With SCAN+rVV10, we obtain for a neutral Pt vacancy in PtAgF6 (space group R-3) (32-atom cell, from the pure elements) (remark: doubtful: it includes the strain energy of another functional's geometry) a formation energy E_f of 6.33 eV.